Simulation summary

| formula | system | method | remark | passivation reaction energy (negative if exothermic) exchanging atoms with fcc Al and Si (Fermi level at mid-gap of Si) [eV] |
|---|---|---|---|---|
| SiO2 on (001)-oriented Si (structure model 3) | Si dangling bond (backed by three Si, a centre of the Pb family) with Al in place of the Si near the interface, distance from interface 1 into the Si: 0.9 Å | r²SCAN | one site in one model; not checked against measurements | 0.14 |